Task: estimate the SevenNet-l3i5 (machine-learned potential) result for BaCa3Ge4O12 (space group Pm).
Answer: cell volume per atom 11.3 A^3/atom

Task: estimate the PBEsol result for Cr2N4Ti3 (space group #12) (at 4 GPa).
Answer: cell volume per atom 9.4 A^3/atom